First-principles data

cerium ruthenium boride (Ce2Ru5B4) (space group Fmmm) (no spin) was studied in r²SCAN, where its formation energy equals -0.54 eV/atom.

the K-Sr-Sn compound K2SrSn4 (space group Cmcm) was studied in r²SCAN, where its atomic volume equals 42.4 Å^3/atom.

K2Cu2GeS4 (space group C222) was studied in r²SCAN+rVV10, where its atomic volume equals 21.9 Å^3/atom.

Within the RPA on the volume (on PBEsol's orbitals), Na8Se3S (space group Pm-3m) is found to have a volume in the random-phase approximation of 25.28 Å^3/atom.

La3YN2Te3 (space group Cm) was studied in r²SCANh, where its net spin moment equals 0.00 μ_B/atom.

chromium tantalum fluoride (CrTaF8) (space group C2/c) was studied in r²SCAN+U, where its atomic volume equals 16.3 Å^3/atom.

Within r²SCAN+U, lanthanum iron oxide (La3Fe4O12) (space group Pmm2) is found to have a net spin moment of 0.00 μ_B/atom.

A V_P center in potassium phosphide (K3P) (space group P63/mmc) was studied in r²SCAN+rVV10, against HSE06's band edges, where its trap depth of the deepest defect level, relative to the nearest band edge equals 0.32 eV.

Within r²SCAN+U, BeAl2VO6 (space group P212121) (remark: the magnetic order is undecided) is found to have a net spin moment of 0.10 μ_B/atom.

Within BEEF-vdW against the same structure, strontium cadmium oxide (SrCdO2) (space group Cmmm) (compare: structure) is found to have a ΔE(BEEF-vdW) vs. the trial's reported lower-lying structure of 12 meV atom⁻¹.

Within HSE06, Ba2MgBiSb (space group Cmc21) is found to have a formation energy of -1.06 eV/atom.

titanium silver nitride (Ti2AgN) (space group P63/mmc) was studied in r²SCAN, where its formation energy equals -1.02 eV/atom.